Computed values

transition-state theory on r2SCAN+rVV10 gives the reaction Ru(EtCp)(NC4H4) → C11H12NRu* + H* (by C-H scission; Ru(EtCp)(NC4H4) = (ethylcyclopentadienyl)(pyrrolyl)ruthenium) on Co(0001) (clean surface) (surface cell area 0.84 nm², p = 10 Pa) (remark: this method missed its lab check on sticking probabilities; a higher saddle may lie on the way; crowded by its periodic images) a log10 of the backward rate constant (s⁻¹) at 250 °C of 7.5.